Computed values

Formula; Space group; Theory; Result
lanthanum cobalt palladium germanide (LaCoPdGe2); #119; r2SCAN meta-GGA; "magnitude of the Co quadrupole coupling constant 10.4 MHz; highest-frequency Co NQR line 2.24 MHz; principal component of the electric field gradient at the palladium site 0.39 ×10²¹ V/m²; Pd-site field-gradient asymmetry parameter 0.02; magnitude of the Pd quadrupole coupling constant 6.25 MHz; highest-frequency Pd NQR line 1.87 MHz"
Hf2ZrSn; Cmcm; r2SCAN meta-GGA; "Fermi-level DOS projected onto Hf 5d orbitals (per eV per Hf atom) 0.51; Fermi-level DOS projected onto Zr 4d orbitals (per eV per Zr atom) 0.74; Fermi-level DOS projected onto Sn 5s orbitals (per eV per Sn atom) 0.006; Fermi-level DOS projected onto Sn 5p orbitals (per eV per Sn atom) 0.074"
radium gadolinium manganese oxide (RaGdMn2O5); #123; r²SCAN+U; "ε2^inter(0.5 eV) 0.00; ε2^inter(0.75 eV) 0.00; ε2^inter(1 eV) 0.00; ε2^inter(1.25 eV) 0.15; ε2^inter(1.5 eV) 0.20; ε2^inter(2 eV) 0.20"
Ti-Ni-Pt compound Ti2Ni9Pt; #123; r2SCAN meta-GGA; "real part of the dielectric function at 633 nm -0.35; imaginary dielectric function ε2(633 nm) 31"